Relaxed structures from a DFT study of the reaction O-H* + Si(NMe2)4 → O-Si(NMe2)3* + HNMe2 (first ligand exchange) on hydroxylated α-Al2O3(0001), with 15.3 bridging OH per nm²

They can include metastable forms, forms that only their symmetry keeps from distorting, and reference structures, such as a clean host or a free molecule. Many lattices were held, and may come from another functional. Learned potentials proposed many of the starting structures, and made any amorphous part.

A free molecule (8 C, 24 H, 4 N and 1 Si atoms), relaxed in r2SCAN+rVV10:
37
pbc="F F F"
Si -0.004 0.005 -0.005
C -1.423 1.144 2.118
N -1.152 0.001 1.273
C -2.111 -1.067 1.454
H -2.431 1.555 1.944
H -0.696 1.937 1.929
H -1.366 0.873 3.183
H -2.154 -1.379 2.507
H -1.83 -1.937 0.858
H -3.13 -0.766 1.161
C -1.594 1.824 -1.379
N -0.607 0.767 -1.422
C -0.002 0.621 -2.728
H -1.151 2.815 -1.572
H -2.373 1.662 -2.137
H -2.078 1.854 -0.402
H 0.471 1.555 -3.071
H 0.762 -0.159 -2.709
H -0.753 0.345 -3.484
C 1.838 0.644 1.998
N 1.351 0.836 0.649
C 2.28 1.577 -0.178
H 1.972 1.608 2.512
H 2.814 0.132 2.015
H 1.131 0.046 2.576
H 1.845 1.772 -1.159
H 3.23 1.038 -0.325
H 2.523 2.546 0.28
C -0.425 -2.378 -1.407
N 0.396 -1.586 -0.517
C 1.436 -2.364 0.122
H -0.889 -3.233 -0.888
H 0.171 -2.79 -2.235
H -1.223 -1.767 -1.833
H 2.08 -1.72 0.723
H 1.026 -3.149 0.778
H 2.066 -2.863 -0.629

A slab (49 Al, 8 C, 45 H, 4 N, 84 O and 1 Si atoms), relaxed in r2SCAN+rVV10 with the first 35 atoms held:
191
Lattice="12.5758 0 0 -6.2879 10.891 0 0 0 27.5" pbc="T T F"
Al 0.001 0 6
Al 8.085 1.556 6
Al 3.594 3.112 6
Al -0.897 4.668 6
Al 7.187 6.224 6
Al 2.696 7.78 6
Al -1.796 9.335 6
O 11.002 0.59 6.137
O 1.299 1.069 6.137
O 3.871 1.453 6.137
O 6.511 2.146 6.137
O 9.383 2.625 6.137
O -0.621 3.009 6.137
O 2.019 3.702 6.137
O 4.892 4.181 6.137
O 7.464 4.565 6.137
O -2.472 5.258 6.137
O 0.401 5.737 6.137
O 2.972 6.121 6.137
O 5.612 6.814 6.137
O -4.091 7.293 6.137
O -1.519 7.677 6.137
O 1.121 8.369 6.137
O 3.994 8.848 6.137
O 6.565 9.233 6.137
O -3.37 9.925 6.137
O -0.498 10.404 6.137
O 2.074 10.788 6.137
Al 5.39 1.038 7.002
Al 0.899 2.594 7.002
Al 8.984 4.149 7.002
Al 4.492 5.705 7.002
Al 0.001 7.261 7.002
Al -4.49 8.817 7.002
Al 3.594 10.373 7.002
Al 2.697 0.518 7.278
Al 10.78 2.074 7.278
Al 6.288 3.63 7.279
Al 1.797 5.187 7.279
Al -2.694 6.743 7.278
Al 5.389 8.3 7.279
Al 0.899 9.855 7.28
O 4.278 0.066 8.28
O 6.788 0.562 8.276
O 9.6 0.935 8.277
O -0.213 1.621 8.28
O 2.296 2.115 8.276
O 5.106 2.491 8.278
O 7.868 3.181 8.284
O 10.379 3.669 8.276
O 0.615 4.043 8.277
O 3.375 4.735 8.283
O 5.886 5.226 8.28
O 8.697 5.598 8.279
O -1.113 6.287 8.277
O 1.4 6.781 8.281
O 4.204 7.152 8.282
O 6.97 7.846 8.278
O -3.089 8.336 8.276
O -0.28 8.708 8.278
O 2.478 9.404 8.278
O 4.993 9.895 8.274
O -4.769 10.266 8.277
Al 3.593 3.11 9.147
Al -0.898 4.665 9.142
Al 7.183 6.226 9.143
Al 8.087 1.555 9.155
Al 2.693 7.787 9.157
Al -1.79 9.333 9.155
Al -6.283 10.886 9.153
Al 5.391 1.034 9.608
Al 0.895 2.585 9.607
Al 8.973 4.149 9.606
Al 4.483 5.711 9.607
Al 0.007 7.26 9.607
Al -4.483 8.819 9.605
Al 3.593 10.379 9.607
O 3.812 8.741 10.446
O 8.364 0.137 10.452
O 11.194 0.478 10.461
O 1.122 0.958 10.465
O 3.867 1.674 10.455
O 6.691 2.044 10.463
O 9.19 2.525 10.468
O -0.626 3.224 10.457
O 2.192 3.584 10.47
O 4.691 4.08 10.47
O 7.451 4.797 10.471
O -2.294 5.138 10.46
O 0.209 5.627 10.467
O 2.966 6.334 10.483
O 5.793 6.709 10.467
O 8.308 7.184 10.453
O -1.509 7.884 10.464
O 1.312 8.251 10.473
O 6.575 9.463 10.452
O -3.169 9.795 10.462
O -0.676 10.293 10.457
Al 2.715 0.487 11.381
Al 10.775 2.056 11.385
Al 6.274 3.635 11.373
Al 1.784 5.183 11.395
Al -2.685 6.734 11.381
Al 5.398 8.334 11.383
Al 0.92 9.878 11.387
Al -0.002 0.027 11.728
Al 8.058 1.597 11.734
Al 3.546 3.097 11.71
Al -0.937 4.645 11.698
Al 7.18 6.267 11.698
Al 2.715 7.793 11.726
Al -1.768 9.327 11.732
O 6.921 0.474 12.578
H 4.863 0.557 12.636
O 9.598 1.105 12.561
O -0.416 1.546 12.626
O 2.447 1.961 12.605
O 5.103 2.69 12.557
O 7.633 3.136 12.622
O 10.517 3.531 12.594
O 0.605 4.233 12.579
O 3.127 4.61 12.636
O 5.979 5.185 12.612
O 8.695 5.769 12.574
O -1.339 6.154 12.626
O 1.528 6.707 12.639
O 4.25 7.44 12.619
O 6.786 7.784 12.598
O -2.909 8.204 12.604
H 7.526 8.416 12.627
O -0.227 8.986 12.63
O 2.305 9.337 12.577
O 5.136 9.808 12.574
H 3.064 9.945 12.617
O -4.751 10.412 12.558
O -2.199 10.859 12.605
H 0.333 2.167 12.652
H 8.388 3.751 12.651
H 3.959 5.094 12.681
H -0.503 6.635 12.666
H 4.692 6.603 12.803
H 0.22 8.157 12.837
H 7.168 0.1 13.428
H 2.851 1.672 13.428
H -1.669 3.252 13.427
H 6.356 4.891 13.448
H 5.382 9.438 13.425
H 9.781 1.31 13.478
H 5.302 2.836 13.481
H 0.71 4.549 13.481
H 8.828 6.098 13.465
H 1.85 6.456 13.524
H -2.536 7.957 13.455
H -4.58 10.65 13.47
H 2.293 3.837 14.71
H -1.8 5.063 14.692
H 3.113 8.161 14.736
H 4.374 6.11 14.854
H -1.173 7.635 14.94
H 1.081 2.604 15.121
H 1.427 8.186 15.219
C 1.919 3.204 15.518
C 2.421 7.854 15.525
H -0.769 3.92 15.581
C -1.292 4.878 15.645
N 2.464 6.398 15.685
H 2.722 2.496 15.786
C 3.844 5.939 15.798
N -0.356 5.949 15.938
H 3.879 4.875 16.038
C -0.998 7.25 15.955
H -2.062 4.785 16.432
H -1.969 7.205 16.473
H -0.383 7.982 16.485
H 2.694 8.382 16.455
Si 1.197 5.669 16.626
H 4.402 6.483 16.578
N 1.538 3.987 16.675
H 0.178 2.578 17.502
C 1.072 3.166 17.772
H 1.849 2.452 18.081
N 1.14 6.365 18.196
H 3.216 6.645 18.303
H -0.928 6.125 18.423
H 0.822 3.786 18.636
C 2.337 6.679 18.947
C -0.055 6.415 19.01
H -0.227 7.429 19.402
H 2.276 7.687 19.384
H 2.5 5.972 19.776
H 0.011 5.739 19.878

A slab (49 Al, 8 C, 45 H, 4 N, 84 O and 1 Si atoms), relaxed in r2SCAN+rVV10 with the first 35 atoms held:
191
Lattice="12.5758 0 0 -6.2879 10.891 0 0 0 27.5" pbc="T T F"
Al 0.001 0 6
Al 8.085 1.556 6
Al 3.594 3.112 6
Al -0.897 4.668 6
Al 7.187 6.224 6
Al 2.696 7.78 6
Al -1.796 9.335 6
O 11.002 0.59 6.137
O 1.299 1.069 6.137
O 3.871 1.453 6.137
O 6.511 2.146 6.137
O 9.383 2.625 6.137
O -0.621 3.009 6.137
O 2.019 3.702 6.137
O 4.892 4.181 6.137
O 7.464 4.565 6.137
O -2.472 5.258 6.137
O 0.401 5.737 6.137
O 2.972 6.121 6.137
O 5.612 6.814 6.137
O -4.091 7.293 6.137
O -1.519 7.677 6.137
O 1.121 8.369 6.137
O 3.994 8.848 6.137
O 6.565 9.233 6.137
O -3.37 9.925 6.137
O -0.498 10.404 6.137
O 2.074 10.788 6.137
Al 5.39 1.038 7.002
Al 0.899 2.594 7.002
Al 8.984 4.149 7.002
Al 4.492 5.705 7.002
Al 0.001 7.261 7.002
Al -4.49 8.817 7.002
Al 3.594 10.373 7.002
Al 2.697 0.516 7.273
Al 10.779 2.075 7.276
Al 6.29 3.631 7.277
Al 1.797 5.193 7.284
Al -2.692 6.743 7.277
Al 5.386 8.3 7.285
Al 0.902 9.853 7.282
O 4.281 0.063 8.273
O 6.792 0.563 8.274
O 9.602 0.936 8.276
O -0.214 1.619 8.276
O 2.298 2.106 8.264
O 5.11 2.488 8.271
O 7.871 3.183 8.28
O 10.381 3.672 8.272
O 0.618 4.042 8.275
O 3.371 4.738 8.294
O 5.885 5.226 8.275
O 8.698 5.6 8.275
O -1.109 6.287 8.27
O 1.41 6.789 8.298
O 4.192 7.145 8.309
O 6.966 7.847 8.275
O -3.093 8.339 8.268
O -0.271 8.709 8.282
O 2.472 9.405 8.292
O 4.991 9.896 8.272
O -4.772 10.266 8.272
Al 3.598 3.096 9.131
Al -0.896 4.668 9.142
Al 7.179 6.225 9.137
Al -1.79 9.33 9.147
Al 6.289 10.883 9.147
Al 8.092 1.558 9.151
Al 2.693 7.802 9.223
Al 5.406 1.025 9.603
Al 0.885 2.572 9.589
Al 8.983 4.157 9.603
Al 4.472 5.712 9.617
Al 0.011 7.268 9.612
Al -4.485 8.824 9.597
Al 3.59 10.377 9.615
O 3.883 1.66 10.448
O -0.618 3.239 10.446
O 2.21 3.535 10.433
O 8.3 7.189 10.442
O -1.528 7.892 10.429
O 6.573 9.47 10.443
O 8.363 0.136 10.461
O 11.193 0.491 10.464
O 1.121 0.958 10.454
O 6.702 2.047 10.451
O 9.198 2.535 10.464
O 4.702 4.071 10.456
O 7.458 4.803 10.461
O -2.283 5.15 10.455
O 0.23 5.643 10.455
O 5.789 6.709 10.463
O 1.317 8.214 10.539
O 3.804 8.752 10.456
O -3.174 9.808 10.451
O -0.67 10.291 10.452
O 2.933 6.319 10.58
Al 1.792 5.063 11.335
Al 2.709 0.49 11.371
Al 10.786 2.093 11.385
Al 6.292 3.638 11.355
Al -2.689 6.749 11.362
Al 5.382 8.351 11.35
Al 0.92 9.855 11.409
Al -0.006 0.049 11.719
Al 8.067 1.597 11.72
Al 3.583 3.071 11.693
Al -0.905 4.701 11.709
Al 7.182 6.279 11.691
Al -1.78 9.342 11.715
Al 2.622 7.723 11.917
O 5.133 2.68 12.544
O 0.634 4.328 12.543
H 3.968 5.116 12.516
O -0.246 8.907 12.518
O 6.923 0.481 12.573
H 4.861 0.558 12.624
O 9.611 1.138 12.565
O -0.403 1.577 12.616
O 2.455 1.969 12.588
H 0.342 2.204 12.635
O 7.646 3.141 12.612
O -2.029 3.579 12.604
H 8.403 3.753 12.637
O 3.159 4.598 12.572
O 5.99 5.185 12.597
O 8.7 5.774 12.557
O -1.323 6.231 12.598
H -0.579 6.857 12.6
O 4.299 7.449 12.584
O 6.791 7.798 12.593
O -2.947 8.229 12.569
H 7.547 8.412 12.608
O 2.342 9.382 12.609
O 5.151 9.824 12.587
H 3.109 9.979 12.555
O -4.758 10.431 12.553
O -2.208 10.867 12.613
H 4.724 6.604 12.777
O 1.766 6.863 13.3
H 7.197 0.172 13.439
H 2.847 1.68 13.416
H -1.618 3.307 13.43
H 6.375 4.874 13.423
H -2.601 7.99 13.433
H -0.008 8.58 13.435
H 5.505 9.444 13.395
H 9.782 1.381 13.475
H 5.347 2.811 13.466
H 0.729 4.733 13.487
H 8.865 6.064 13.455
H -4.587 10.681 13.461
H 3.603 7.926 14.202
H 1.446 3.1 14.663
H 4.167 5.63 14.674
H 1.555 9.75 14.695
H 2.816 4.176 14.834
H -1.573 7.129 14.8
H 5.419 6.867 14.924
N 0.908 5.098 14.977
Si 1.481 6.853 14.993
N 0.228 8.174 15
H -0.126 10.232 14.998
N 3.434 7.559 15.148
C 1.819 3.97 15.22
H -1.18 5.322 15.224
H -1.735 8.845 15.23
C 4.454 6.49 15.28
C 0.669 9.535 15.3
C -1.151 7.932 15.411
H -0.54 3.728 15.609
C -0.338 4.805 15.683
H 3.172 9.512 15.913
C 3.742 8.613 16.131
H 4.811 8.853 16.087
H 1.872 3.695 16.28
H 4.543 6.195 16.323
H 0.903 9.739 16.353
H -1.29 7.651 16.463
H -0.292 5.069 16.751
N 1.542 6.822 16.879
H 2.908 5.208 16.98
H 3.489 8.263 17.13
H 0.214 8.378 17.434
C 2.343 5.878 17.621
C 0.918 7.674 17.858
H 1.725 5.246 18.288
H 3.073 6.384 18.288
H 1.655 8.263 18.447
H 0.361 7.072 18.602

A slab (49 Al, 8 C, 45 H, 4 N, 84 O and 1 Si atoms), relaxed in r2SCAN+rVV10 with the first 35 atoms held:
191
Lattice="12.5758 0 0 -6.2879 10.891 0 0 0 27.5" pbc="T T F"
Al 0.001 0 6
Al 8.085 1.556 6
Al 3.594 3.112 6
Al -0.897 4.668 6
Al 7.187 6.224 6
Al 2.696 7.78 6
Al -1.796 9.335 6
O 11.002 0.59 6.137
O 1.299 1.069 6.137
O 3.871 1.453 6.137
O 6.511 2.146 6.137
O 9.383 2.625 6.137
O -0.621 3.009 6.137
O 2.019 3.702 6.137
O 4.892 4.181 6.137
O 7.464 4.565 6.137
O -2.472 5.258 6.137
O 0.401 5.737 6.137
O 2.972 6.121 6.137
O 5.612 6.814 6.137
O -4.091 7.293 6.137
O -1.519 7.677 6.137
O 1.121 8.369 6.137
O 3.994 8.848 6.137
O 6.565 9.233 6.137
O -3.37 9.925 6.137
O -0.498 10.404 6.137
O 2.074 10.788 6.137
Al 5.39 1.038 7.002
Al 0.899 2.594 7.002
Al 8.984 4.149 7.002
Al 4.492 5.705 7.002
Al 0.001 7.261 7.002
Al -4.49 8.817 7.002
Al 3.594 10.373 7.002
Al 2.697 0.518 7.276
Al 10.779 2.074 7.277
Al 6.289 3.63 7.279
Al 1.798 5.19 7.282
Al -2.693 6.742 7.278
Al 5.388 8.3 7.282
Al 0.901 9.854 7.28
O 4.279 0.063 8.276
O 6.789 0.561 8.275
O 9.599 0.935 8.276
O -0.213 1.623 8.276
O 2.298 2.113 8.27
O 5.107 2.488 8.275
O 7.868 3.181 8.28
O 10.379 3.672 8.271
O 0.618 4.045 8.276
O 3.375 4.738 8.288
O 5.886 5.227 8.276
O 8.698 5.6 8.276
O -1.108 6.286 8.277
O 1.406 6.783 8.289
O 4.198 7.15 8.298
O 6.968 7.847 8.275
O -3.093 8.338 8.27
O -0.275 8.708 8.279
O 2.476 9.404 8.284
O 4.99 9.895 8.275
O -4.772 10.268 8.274
Al 3.594 3.107 9.141
Al -0.897 4.664 9.141
Al 7.181 6.226 9.139
Al -1.791 9.328 9.148
Al -6.286 10.89 9.149
Al 8.089 1.555 9.151
Al 2.692 7.793 9.185
Al 5.397 1.027 9.604
Al 0.895 2.589 9.601
Al 8.979 4.153 9.603
Al 4.477 5.71 9.616
Al 0.011 7.261 9.611
Al -4.489 8.824 9.599
Al 3.591 10.377 9.612
O -0.628 3.236 10.439
O 8.301 7.188 10.445
O -1.527 7.889 10.438
O 6.571 9.47 10.446
O 8.361 0.128 10.458
O 11.192 0.489 10.458
O 1.12 0.964 10.458
O 3.874 1.662 10.452
O 6.696 2.038 10.457
O 9.191 2.528 10.46
O 2.21 3.567 10.454
O 4.703 4.072 10.462
O 7.457 4.799 10.463
O -2.285 5.147 10.455
O 0.232 5.642 10.48
O 2.957 6.322 10.543
O 5.793 6.71 10.465
O 1.322 8.228 10.497
O 3.802 8.745 10.461
O -3.176 9.805 10.456
O -0.675 10.289 10.457
Al 2.706 0.494 11.379
Al 10.777 2.083 11.377
Al 6.288 3.633 11.363
Al 1.8 5.131 11.414
Al -2.696 6.741 11.362
Al 5.395 8.344 11.374
Al 0.916 9.848 11.393
Al -0.007 0.048 11.72
Al 8.058 1.586 11.723
Al 3.571 3.073 11.699
Al -0.906 4.685 11.699
Al 7.176 6.271 11.695
Al -1.793 9.344 11.716
Al 2.695 7.762 11.8
O 5.128 2.665 12.543
O 0.626 4.218 12.532
H -0.596 6.885 12.519
O -0.253 8.887 12.516
O -4.757 10.426 12.55
O 6.934 0.455 12.592
H 4.853 0.559 12.643
O 9.603 1.127 12.556
O -0.414 1.574 12.613
O 2.451 1.968 12.602
H 0.325 2.21 12.632
O 7.644 3.129 12.614
O -2.045 3.575 12.592
H 8.406 3.736 12.641
O 3.174 4.583 12.617
H 3.989 5.096 12.551
O 5.995 5.173 12.603
O 8.699 5.774 12.563
O -1.308 6.227 12.595
O 4.281 7.478 12.609
O 6.792 7.792 12.597
O -2.938 8.219 12.585
H 7.544 8.411 12.621
O 2.296 9.335 12.614
O 5.144 9.831 12.578
H 3.066 9.931 12.624
O -2.211 10.862 12.618
O 1.675 6.685 12.923
H 4.701 6.66 12.886
H 7.276 0.126 13.428
H 2.839 1.686 13.434
H -1.655 3.275 13.418
H 6.382 4.87 13.431
H -2.573 7.972 13.438
H 0.029 8.655 13.426
H 5.455 9.445 13.401
H 9.778 1.334 13.474
H 5.326 2.824 13.466
H 0.744 4.509 13.474
H 8.835 6.093 13.456
H -4.581 10.662 13.461
H 4.204 5.652 14.415
Si 1.469 6.679 14.547
H -1.309 5.245 14.698
H 11.135 0.828 14.922
N 0.769 5.127 15.04
H -1.464 7.12 15.023
N 0.438 8.028 15.026
H 4.31 9.272 15.146
H 2.061 9.36 15.138
H 0.452 10.126 15.126
H 6.679 10.147 15.126
H 4.985 7.047 15.177
H 2.689 4.268 15.26
C 4.198 6.291 15.294
H -1.46 8.871 15.294
H -0.734 3.71 15.356
C -0.605 4.802 15.402
H 1.34 3.165 15.504
N 2.887 6.867 15.513
C -0.93 7.932 15.514
C 1.039 9.272 15.499
H 9.541 0.418 15.64
C 1.691 4.19 15.687
C 10.624 0.329 15.766
N 4.706 9.821 15.906
H 6.409 8.597 15.96
C 6.147 9.657 15.963
H 4.475 5.654 16.149
H -0.862 5.108 16.428
H -0.983 7.775 16.603
H 1.04 9.342 16.596
H 10.894 0.866 16.683
H 1.752 4.337 16.776
C 2.676 7.143 16.931
H 6.526 10.1 16.89
H 1.625 7.354 17.139
H 3.274 8.003 17.259
H 2.961 6.273 17.543

A slab (49 Al, 8 C, 45 H, 4 N, 84 O and 1 Si atoms), relaxed in r2SCAN+rVV10 with the first 35 atoms held:
191
Lattice="12.5758 0 0 -6.2879 10.891 0 0 0 27.5" pbc="T T F"
Al 0.001 0 6
Al 8.085 1.556 6
Al 3.594 3.112 6
Al -0.897 4.668 6
Al 7.187 6.224 6
Al 2.696 7.78 6
Al -1.796 9.335 6
O 11.002 0.59 6.137
O 1.299 1.069 6.137
O 3.871 1.453 6.137
O 6.511 2.146 6.137
O 9.383 2.625 6.137
O -0.621 3.009 6.137
O 2.019 3.702 6.137
O 4.892 4.181 6.137
O 7.464 4.565 6.137
O -2.472 5.258 6.137
O 0.401 5.737 6.137
O 2.972 6.121 6.137
O 5.612 6.814 6.137
O -4.091 7.293 6.137
O -1.519 7.677 6.137
O 1.121 8.369 6.137
O 3.994 8.848 6.137
O 6.565 9.233 6.137
O -3.37 9.925 6.137
O -0.498 10.404 6.137
O 2.074 10.789 6.137
Al 5.391 1.038 7.002
Al 0.899 2.594 7.002
Al 8.984 4.149 7.002
Al 4.492 5.705 7.002
Al 0.001 7.261 7.002
Al -4.491 8.817 7.002
Al 3.594 10.373 7.002
Al 2.697 0.518 7.278
Al 10.78 2.074 7.279
Al 6.288 3.63 7.279
Al 1.797 5.186 7.281
Al -2.694 6.743 7.278
Al 5.389 8.3 7.28
Al 0.899 9.855 7.279
O 4.278 0.066 8.277
O 6.788 0.562 8.275
O 9.6 0.935 8.276
O -0.213 1.621 8.279
O 2.296 2.116 8.276
O 5.106 2.491 8.277
O 7.868 3.181 8.282
O 10.379 3.669 8.273
O 0.615 4.042 8.278
O 3.374 4.735 8.284
O 5.886 5.226 8.28
O 8.696 5.598 8.277
O -1.112 6.287 8.277
O 1.401 6.78 8.282
O 4.203 7.152 8.283
O 6.97 7.846 8.277
O -3.089 8.336 8.274
O -0.279 8.708 8.276
O 2.478 9.405 8.278
O 4.992 9.895 8.274
O -4.769 10.266 8.276
Al 3.592 3.11 9.148
Al -0.899 4.664 9.142
Al 7.182 6.226 9.143
Al 8.088 1.555 9.154
Al 2.692 7.787 9.159
Al -1.789 9.332 9.152
Al -6.283 10.887 9.152
Al 5.392 1.036 9.606
Al 0.895 2.587 9.607
Al 8.973 4.148 9.605
Al 4.479 5.712 9.611
Al 0.009 7.256 9.607
Al -4.484 8.819 9.603
Al 3.594 10.378 9.607
O 3.812 8.74 10.448
O 8.365 0.137 10.453
O 11.193 0.479 10.462
O 1.122 0.959 10.463
O 3.87 1.675 10.451
O 6.693 2.045 10.46
O 9.191 2.525 10.467
O -0.631 3.22 10.456
O 2.191 3.583 10.476
O 4.69 4.081 10.471
O 7.452 4.798 10.469
O -2.294 5.137 10.456
O 0.209 5.621 10.469
O 2.963 6.332 10.492
O 5.793 6.71 10.467
O 8.309 7.185 10.452
O -1.507 7.884 10.46
O 1.312 8.253 10.471
O 6.574 9.463 10.45
O -3.168 9.795 10.46
O -0.676 10.294 10.454
Al 2.717 0.489 11.373
Al 10.773 2.056 11.389
Al 6.275 3.637 11.371
Al 1.779 5.179 11.417
Al -2.684 6.733 11.376
Al 5.398 8.334 11.383
Al 0.92 9.877 11.384
Al 0 0.028 11.726
Al 8.058 1.598 11.731
Al 3.548 3.103 11.712
Al -0.934 4.639 11.698
Al 7.181 6.268 11.699
Al 2.715 7.788 11.73
Al -1.77 9.327 11.727
O 6.92 0.476 12.577
H 4.871 0.552 12.626
O 9.596 1.108 12.565
O -0.415 1.549 12.623
O 2.461 1.954 12.604
H 0.323 2.183 12.635
O 5.108 2.691 12.551
O 7.634 3.137 12.62
O 10.505 3.541 12.593
H 8.39 3.751 12.647
O 0.6 4.226 12.586
O 3.128 4.612 12.649
O 5.982 5.186 12.611
O 8.699 5.771 12.572
O -1.329 6.158 12.611
H -0.489 6.636 12.611
O 1.503 6.717 12.624
O 4.251 7.442 12.623
O 6.787 7.786 12.597
O -2.901 8.201 12.607
H 7.526 8.418 12.629
O -0.229 8.993 12.625
O 2.307 9.335 12.58
O 5.135 9.812 12.572
H 3.071 9.938 12.62
O -4.748 10.411 12.551
O -2.197 10.86 12.603
H 3.957 5.104 12.678
H 4.696 6.611 12.826
H 0.205 8.159 12.835
H 7.17 0.103 13.426
H 2.903 1.642 13.399
H -1.711 3.296 13.45
H 6.361 4.889 13.445
H -2.502 7.945 13.444
H 5.371 9.442 13.427
H 9.772 1.329 13.48
H 5.325 2.812 13.475
H 0.67 4.438 13.529
H 8.835 6.097 13.463
H 1.707 6.488 13.548
H -4.572 10.64 13.464
H 1.786 8.554 14.715
H 1.479 2.512 14.77
H -1.512 5.936 14.835
H 3.627 6.931 14.836
H -0.773 2.59 15.048
H 2.501 3.911 15.03
C 1.717 3.303 15.487
H -1.939 7.516 15.515
H 0.232 8.176 15.466
C 1.313 8.094 15.59
N 0.514 4.1 15.727
N 1.72 6.693 15.715
C -1.823 6.442 15.752
C 3.178 6.588 15.775
C -0.647 3.242 15.926
H 3.487 5.558 15.961
H -2.821 6.071 16.04
H -1.549 3.836 16.076
H 2.107 2.836 16.407
H 1.602 8.685 16.478
Si 0.704 5.592 16.596
H 3.596 7.211 16.583
H -0.542 2.566 16.792
N -0.872 6.237 16.821
H -1.237 8.051 17.864
C -1.232 6.96 18.023
N 1.47 5.294 18.105
H 0.726 3.343 18.294
H 2.204 7.254 18.284
H -2.241 6.675 18.356
H -0.536 6.736 18.833
C 1.198 4.117 18.9
C 2.131 6.334 18.867
H 3.148 6.032 19.159
H 2.127 3.699 19.315
H 0.53 4.334 19.75
H 1.582 6.569 19.793

A slab (49 Al, 8 C, 45 H, 4 N, 84 O and 1 Si atoms), relaxed in r2SCAN+rVV10 with the first 35 atoms held:
191
Lattice="12.5758 0 0 -6.2879 10.891 0 0 0 27.5" pbc="T T F"
Al 0.001 0 6
Al 8.085 1.556 6
Al 3.594 3.112 6
Al -0.897 4.668 6
Al 7.187 6.224 6
Al 2.696 7.78 6
Al -1.796 9.335 6
O 11.002 0.59 6.137
O 1.299 1.069 6.137
O 3.871 1.453 6.137
O 6.511 2.146 6.137
O 9.383 2.625 6.137
O -0.621 3.009 6.137
O 2.019 3.702 6.137
O 4.892 4.181 6.137
O 7.464 4.565 6.137
O -2.472 5.258 6.137
O 0.401 5.737 6.137
O 2.972 6.121 6.137
O 5.612 6.814 6.137
O -4.091 7.293 6.137
O -1.519 7.677 6.137
O 1.121 8.369 6.137
O 3.994 8.848 6.137
O 6.565 9.233 6.137
O -3.37 9.925 6.137
O -0.498 10.404 6.137
O 2.074 10.789 6.137
Al 5.391 1.038 7.002
Al 0.899 2.594 7.002
Al 8.984 4.149 7.002
Al 4.492 5.705 7.002
Al 0.001 7.261 7.002
Al -4.491 8.817 7.002
Al 3.594 10.373 7.002
Al 2.696 0.519 7.278
Al 10.78 2.075 7.278
Al 6.288 3.631 7.279
Al 1.797 5.187 7.28
Al -2.694 6.742 7.278
Al 5.39 8.298 7.279
Al 0.899 9.854 7.279
O 4.277 0.066 8.278
O 6.788 0.56 8.277
O 9.599 0.932 8.277
O -0.216 1.622 8.278
O 2.296 2.115 8.278
O 5.108 2.488 8.277
O 7.868 3.179 8.279
O 10.38 3.67 8.274
O 0.616 4.042 8.276
O 3.376 4.734 8.281
O 5.888 5.227 8.277
O 8.698 5.6 8.276
O -1.113 6.29 8.277
O 1.399 6.782 8.278
O 4.207 7.154 8.28
O 6.97 7.847 8.28
O -3.094 8.338 8.276
O -0.281 8.711 8.276
O 2.48 9.402 8.28
O 4.991 9.894 8.277
O -4.774 10.267 8.278
Al 0.001 0 9.149
Al 8.087 1.555 9.149
Al 3.595 3.111 9.15
Al -0.897 4.666 9.146
Al 7.185 6.222 9.15
Al -1.793 9.333 9.147
Al 2.695 7.778 9.154
Al 5.39 1.038 9.605
Al 0.896 2.597 9.608
Al 8.979 4.15 9.605
Al 4.484 5.707 9.611
Al 0.001 7.257 9.608
Al -4.494 8.819 9.606
Al 3.591 10.372 9.607
O 8.361 0.122 10.46
O 11.186 0.478 10.466
O 1.112 0.965 10.461
O 3.872 1.678 10.455
O 6.695 2.034 10.465
O 9.194 2.519 10.46
O -0.627 3.23 10.456
O 2.201 3.589 10.473
O 4.706 4.076 10.463
O 7.462 4.79 10.462
O -2.29 5.146 10.455
O 0.215 5.623 10.458
O 2.966 6.343 10.472
O 5.796 6.701 10.466
O 8.297 7.188 10.46
O -1.52 7.903 10.455
O 1.306 8.257 10.464
O 3.806 8.742 10.463
O 6.564 9.459 10.46
O -3.184 9.813 10.461
O -0.683 10.299 10.461
Al 2.699 0.517 11.374
Al 10.777 2.074 11.383
Al 6.291 3.63 11.385
Al 1.791 5.18 11.418
Al -2.694 6.741 11.374
Al 5.391 8.3 11.382
Al 0.901 9.851 11.38
Al 12.557 0.025 11.718
Al 8.061 1.575 11.715
Al 3.575 3.133 11.714
Al -0.919 4.683 11.705
Al 7.164 6.246 11.718
Al 2.672 7.787 11.724
Al -1.817 9.354 11.713
O 6.941 0.439 12.606
H 4.83 0.596 12.641
O 9.603 1.101 12.566
O -0.422 1.55 12.622
O 2.463 1.987 12.6
H 0.318 2.184 12.626
O 5.116 2.656 12.565
O 7.665 3.097 12.623
O 10.517 3.564 12.591
H 8.424 3.708 12.639
O 0.603 4.218 12.584
O 3.173 4.645 12.631
O 6.049 5.11 12.615
H 3.916 5.273 12.65
O 8.707 5.773 12.566
O -1.315 6.216 12.591
O 1.533 6.669 12.598
H -0.555 6.826 12.606
O 4.221 7.33 12.566
O 6.766 7.769 12.623
O -2.942 8.223 12.6
H 7.522 8.383 12.639
O -0.277 8.882 12.566
O 2.278 9.323 12.616
O 5.147 9.783 12.61
H 3.035 9.937 12.633
O -4.765 10.436 12.561
O -2.215 10.875 12.622
H 7.346 0.154 13.429
H 2.899 1.681 13.4
H -1.685 3.313 13.44
H 6.473 4.819 13.428
H -2.54 7.941 13.427
H 5.56 9.487 13.427
H 9.765 1.381 13.468
H 5.271 2.944 13.466
H 0.676 4.447 13.52
H 8.862 6.059 13.468
H 1.742 6.417 13.507
H 4.38 7.614 13.467
H -0.128 9.165 13.47
H -4.592 10.702 13.465
H 1.994 8.287 14.71
H 1.272 2.384 14.757
H -1.397 6.022 14.813
H 3.693 6.149 14.831
H -0.94 2.574 15.049
H 2.38 3.713 15.044
C 1.559 3.145 15.489
H -1.739 7.618 15.5
H 0.507 8.099 15.649
N 0.411 4.013 15.748
C -1.707 6.535 15.726
C 1.583 7.909 15.654
C 3.266 6.183 15.842
N 1.839 6.484 15.824
C -0.808 3.235 15.919
H -1.677 3.887 16.017
H -2.741 6.233 15.966
H 3.45 5.212 16.308
H 1.921 2.636 16.399
H 3.82 6.935 16.426
H 2.027 8.501 16.474
Si 0.7 5.47 16.644
H -0.783 2.57 16.8
N -0.815 6.252 16.828
H -1.077 8.082 17.875
C -1.156 6.992 18.025
N 1.403 5.094 18.168
H 0.455 3.232 18.343
H -2.19 6.779 18.331
H 2.405 6.929 18.33
H -0.496 6.713 18.849
C 2.18 6.047 18.932
C 0.994 3.953 18.958
H 3.132 5.609 19.266
H 1.865 3.442 19.391
H 0.335 4.241 19.795
H 1.644 6.384 19.835
